Simulation summary

With DFT-PBEsol, we obtain for the (11-20) Al2O3 surface (space group No. 160) (7.6 Å slab) an IP of 6.73 eV.

Calculations on a neutral Se-on-S antisite (site 3 of 7) in Ta2W2S7Se (space group P3m1) (36-atom cell) with PBE+D3(BJ) yield an average outward relaxation of the first-neighbor shell around the defect of 0.040 Å and a max. displacement of host atoms of 0.049 Å.